DFT results

Compound, Method, Remark, "Adatom adsorption energy, E_ads = E(slab+atom) − E(slab) − E(atom) [eV]"
Na monomer on Rh(110), RPBE, the same calculation in r2SCAN+rVV10 missed its lab check on metal adatoms, -2.117